Calculated properties

Formula & Symmetry & Functional & Result \\
\hline
LaPd$_{7}$B$_{2}$ & P$\bar{6}$m2 & a learned potential, which relaxed it where DFT didn't & MLIP-relaxed volume 17.83 A^3/atom; formation energy ΔE$_{f}$ predicted by a machine-learned interatomic potential (MLIP) for its own relaxed structure -0.242 eV/atom; ML-predicted energy above hull at the ML-relaxed geometry 282 meV/atom \\
La$_{2}$PdSb$_{2}$ & P$\bar{4}$m2 & r2SCAN+rVV10 & mean atomic volume 29.8 A^3/atom \\
La$_{2}$H$_{5}$ & R$\bar{3}$m & r2SCAN+rVV10 & mean atomic volume 12.6 A^3/atom \\
ZnInGaSe$_{4}$ & I$\bar{4}$ & r2SCAN+rVV10 & net spin moment 0.00 μB/atom \\